First-principles data

* Lu3Fe2Si3 [Cmcm]: DFT (r2SCAN) G-modulus 83 GPa, Young's modulus (Y) 196 GPa
* Pt3Si [Pm-3m]: DFT (r2SCAN) G-modulus 68 GPa, Young's modulus (Y) 187 GPa